1. LaBiGeO5 in Pbca: DFT-r2SCAN distance between the nearest germanium and oxygen atoms 1.75 angstrom, distance between the nearest bismuth and oxygen atoms 2.13 angstrom, distance between the nearest lanthanum and oxygen atoms 2.45 angstrom
2. ReS2O9Cl in No. 2: r2SCAN+rVV10 electron DOS effective mass 17 m_e, conduction-band effective DOS at 300 K 1.7e+21 cm⁻³, energy separation to the next conduction band 0.00 eV, valence-band hole effective mass 20 m_e, effective hole mass for density of states calculations 16 m_e, NV (300 K) 1.7e+21 cm⁻³
3. Au2CuGe in No. 123: DFT-r2SCAN ρλ product along the least favorable axis 11.6 ×10⁻¹⁶ Ω m²
4. ScTiB4 in P6/mmm: DFT-r2SCAN reflectivity at 450 nm 50 %, reflectivity at 550 nm 46 %, reflectivity at 633 nm 44 %, reflectivity at 650 nm 44 %
5. BeZnSn2As4 in No. 82: DFT-r2SCAN stiffness coefficient c11 102 GPa, stiffness coefficient c12 47.2 GPa, stiffness coefficient c13 45.7 GPa, stiffness coefficient c33 105 GPa, stiffness coefficient c44 51.5 GPa, stiffness coefficient c66 52.7 GPa
6. RbCr5Te8 in No. 12: r2SCAN+rVV10 cell volume per atom 27.1 Å³/atom
7. YIn2 in No. 191: DFT-r2SCAN plasma frequency 4.73 eV, vF,rms 6.85 ×10⁵ m/s, ρλ 16.9 ×10⁻¹⁶ Ω m², ωp,min 4.32 eV, largest intraband plasma frequency 5.46 eV, resistivity scaling figure of merit ρλ for the best axis 13.4 ×10⁻¹⁶ Ω m²
8. Sr2AgGa2 in No. 38: DFT-r2SCAN Sr 4d partial density of states at the Fermi level per eV per Sr atom 0.39, Ag 4d partial density of states at the Fermi level per eV per Ag atom 0.047, Ga 4s partial density of states at the Fermi level per eV per Ga atom 0.031, Ga 4p partial density of states at the Fermi level per eV per Ga atom 0.65
9. Ni5Ir4Si4 in No. 87: DFT-r2SCAN real part of the dielectric function at 633 nm -4.1, dielectric loss factor ε″ at 633 nm wavelength 22
10. CdCoP2O7 in No. 1: r2SCAN+U m* of holes at 3° from the c-axis 5.4 m_e, mh* at 15° from [110] 17 m_e, mh* at 8° from [1−10] 49 m_e
11. ordered Y2Mg0.5Zn2.5 in No. 123: DFT-r2SCAN average Bader volume per Y atom 17.5 Å^3, average Bader volume per Mg atom 7.2 Å^3, average Bader volume per Zn atom 27.8 Å^3
12. ZrV2Se4 in No. 8: r2SCAN shifted to the HSE06 gap n (λ = 589 nm, E at 51° to a) 3.28, principal refractive index at 589 nm (3° from b) 3.38, 589 nm refractive index for polarization 24° off the c-axis 4.02